DFT results

We ran PBEsol on r2SCAN geometries on the recoil ejection of GeF from the surface of F/Ge(100) at a coverage of 6.3 nm⁻² (substrate initially bare with p(2×2) buckled dimers) (T = 0 K, supercell area 1.28 nm², outward normal recoil of the whole GeF species, with its Ge atom 1.64 Å deeper than the topmost atom and 3 Ge–Ge bonds to the surface) (remark: the same calculation in r2SCAN missed its lab check on differences between elements' cohesive energies) and found that its energy to remove a neutral GeF fragment to infinity without any relaxation is 4.59 eV. When the recoil ejection of SiHF from the surface of H-passivated Si(110) (initially one H per top-layer Si) with HF added at a coverage of 0.8 nm⁻² (T = 0 K, supercell area 1.25 nm², outward normal recoil of the whole SiHF species, with its Si atom 1.45 Å deeper than the topmost atom and 2 Si–Si bonds to the surface) is calculated with r2SCAN+rVV10 on r2SCAN geometries (remark: the same calculation in r2SCAN missed its lab check on differences between elements' cohesive energies), the energy to remove a neutral SiHF fragment to infinity without any relaxation is 4.90 eV. When the recoil ejection of Al from the surface of pristine Al(100) after an uptake of 12.6 F atoms nm⁻² (kick along the outward normal to the Al atom, which has 6 Al-F and 2 Al-Al bonds to the surface and lies 1.16 Å below the highest atom, 1.27 nm² cell at 0 K) is calculated with r²SCAN (remark: this method missed its lab check on differences between elements' cohesive energies), the unrelaxed removal energy of neutral Al (all atoms fixed) is 12.72 eV. When the recoil ejection of Cl from the surface of α-quartz SiO2(0001) with a geminal-silanol density of 9.7 nm⁻², plus 4.2 HCl/nm² (kick along the outward normal to the Cl atom, which has no covalent bonds to the surface and lies 1.03 Å below the highest atom, 1.44 nm² cell at 0 K) is calculated with RPBE on r2SCAN geometries (remark: not checked against measurements; it's an ion on the surface but leaves neutral, so this includes moving an electron), the unrelaxed removal energy of neutral Cl (all atoms fixed) is 5.27 eV. We ran HSE06 on r2SCAN geometries on the recoil ejection of F from the surface of initially bare diamond(100), with symmetric dimers (2×1), then modified (added F: 2.0 per nm²) (outermost F atom with 1 F-C bond to the surface, recoil along the outward surface normal, 1.01 nm² cell, 0 K) (remark: the same calculation in r2SCAN missed its lab check on differences between elements' cohesive energies) and found that its unrelaxed removal energy of neutral F (all atoms fixed) is 5.06 eV. When the recoil ejection of H from the surface of fluorinated monoclinic HfO2(001), with 7.6 bridging F per nm², then modified (added HF: 0.9 per nm²) (momentum imparted along the outward normal to H lying 0.04 Å below the uppermost atom and held to the surface by 1 H-O bond, 1.06 nm² surface cell at 0 K) is calculated with RPBE on r2SCAN geometries (remark: not checked against measurements), the unrelaxed removal energy of neutral H (all atoms fixed) is 5.12 eV. When the recoil ejection of TiO3 from the surface of clean TiN(100) after replacing N with 2 O at 2.8 nm⁻² (TiO3 incl. shared ligands, outward surface-normal kick, 3 Ti-N, 8 O-Ti surface bonds, Ti 1.64 Å below the top atom, 0.71 nm² cell, 0 K) is calculated with r²SCAN (remark: not checked against measurements), the energy to remove a neutral TiO3 fragment to infinity without any relaxation is 16.07 eV. We ran HSE06 on r2SCAN geometries on the recoil ejection of O from the surface of bare tetragonal SrTiO3(001), SrO-ended (kick along the outward normal to the O atom, which has 1 O-Ti and 4 O-Sr bonds to the surface and is outermost, 1.21 nm² cell at 0 K) (remark: not checked against measurements) and found that its unrelaxed removal energy of neutral O (all atoms fixed) is 8.30 eV. When the recoil ejection of SiCl from the surface of hydrogen-terminated Si0.5Ge0.5 (100)-(2×1) with singly capped dimer atoms, modified by adding 0.8 × 10¹⁴ cm⁻² of HCl (kick along the outward surface normal applied to SiCl as a unit, 1 Si-Si and 2 Si-Ge surface bonds, Si 1.93 Å beneath the topmost atom, 1.22 nm² supercell, T = 0 K) is calculated with PBEsol on r2SCAN geometries (remark: not checked against measurements), the energy to remove a neutral SiCl fragment to infinity without any relaxation is 6.01 eV. When the recoil ejection of Cu from the surface of Cu(110) without adsorbates (outermost Cu with 7 Cu–Cu bonds to the surface, kicked 50° from the outward normal at a random open azimuth, 0.72 nm² cell, 0 K) is calculated with r2SCAN+rVV10 on r2SCAN geometries (remark: the same calculation in r2SCAN missed its lab check on differences between elements' cohesive energies), the unrelaxed removal energy of neutral Cu (all atoms fixed) is 4.48 eV. When the recoil ejection of S2MoF3 from the surface of monolayer of MoS2, then modified (added F: 2.9 per nm²) (kick along the outward normal to the group S2MoF3 as a whole, which has 2 S-Mo bonds to the surface and whose S lies 3.93 Å below the highest atom, 1.40 nm² cell at 0 K) is calculated with RPBE on r2SCAN geometries (remark: not checked against measurements), the energy to remove a neutral S2MoF3 fragment to infinity without any relaxation is 2.13 eV. When the recoil ejection of Mg from the surface of bare MgO(100) (kick 50° from the outward normal at a random open azimuth to the Mg atom, which has 5 Mg-O bonds to the surface and lies 0.04 Å below the highest atom, 1.41 nm² cell at 0 K) is calculated with PBEsol on r2SCAN geometries (remark: not checked against measurements), the unrelaxed removal energy of neutral Mg (all atoms fixed) is 10.57 eV. When the recoil ejection of O from the surface of pristine Ru(0001) after an uptake of 5.3 O atoms nm⁻² (T = 0 K, cell area A = 0.76 nm², outward recoil ⊥ surface, outermost O bound to 3 substrate Ru atoms) is calculated with RPBE on r2SCAN geometries (remark: the same calculation in r2SCAN missed its lab check on differences between elements' cohesive energies), the unrelaxed removal energy of neutral O (all atoms fixed) is 4.96 eV. We ran PBEsol on r2SCAN geometries on the recoil ejection of ZnCl from the surface of reconstructed OH-terminated amorphous InGaZnO4 after addition of HCl at 5.2 per nm² (outward normal recoil of the whole ZnCl group, 1 Zn-O and 2 Zn-Cl bonds to the surface, Zn 1.47 Å below the highest atom, 1.16 nm² cell at 0 K) (remark: not checked against measurements; a learned potential made the glass) and found that its energy to remove a neutral ZnCl fragment to infinity without any relaxation is 5.99 eV. When the recoil ejection of N from the surface of bare cubic TaN(100) (PKA: outermost N, 5 N-Ta bonds to the surface, polar angle 25° from the outward normal, random unblocked azimuth, 0.77 nm² cell, 0 K) is calculated with RPBE on r2SCAN geometries (remark: not checked against measurements), the unrelaxed removal energy of neutral N (all atoms fixed) is 7.07 eV. When the recoil ejection of AlF from the surface of rearranged form of amorphous Al2O3 with F, then modified (O replaced by 2 F: 0.9 per nm²) (kick along the outward normal to the group AlF as a whole with ligands that it shared with its neighbours, which has 3 Al-O, 1 Al-F and 1 F-Al bonds to the surface and whose Al lies 3.95 Å below the highest atom, 1.11 nm² cell at 0 K) is calculated with r²SCAN (remark: not checked against measurements; a learned potential made the glass), the energy to remove a neutral AlF fragment to infinity without any relaxation is 14.20 eV. When the recoil ejection of O from the surface of bare wurtzite ZnO(10-10) (PKA: outermost O, 3 O-Zn bonds to the surface, polar angle 25° from the outward normal, random unblocked azimuth, 1.34 nm² cell, 0 K) is calculated with HSE06 on r2SCAN geometries (remark: not checked against measurements), the unrelaxed removal energy of neutral O (all atoms fixed) is 6.00 eV. When the recoil ejection of Ge from the surface of clean rutile GeO2(110) surface (Ge recoil perpendicular to and away from the surface, site 1.09 Å below the outermost atom, 6 Ge–O surface bonds, cell area 1.07 nm², 0 K) is calculated with RPBE on r2SCAN geometries (remark: not checked against measurements), the unrelaxed removal energy of neutral Ge (all atoms fixed) is 13.74 eV.